r²SCAN+rVV10 predicts that a substitutional strontium impurity at the cadmium site in wurtzite cadmium sulphide has a strontium Bader net charge at a total defect charge of 0 of 1.53 e.
r²SCAN+rVV10 gives Sr on Al's site in Al4Sb3As (P-43m) (an ordered alloy) a strontium Bader net charge at a total defect charge of 0 of 1.39 e and a strontium Bader net charge at a total defect charge of -1 of 1.40 e.
r2SCAN gives a substitutional strontium impurity at the boron site in c-boron nitride a strontium Bader net charge at a total defect charge of -1 of 1.30 e.
r2SCAN predicts that a substitutional strontium impurity at the aluminum site in ordered Ga₀.₂₅Al₀.₇₅P (P4̄3m) (ordered phase of the alloy) has a strontium Bader net charge at a total defect charge of +1 of 1.44 e and a strontium Bader net charge at a total defect charge of -1 of 1.40 e.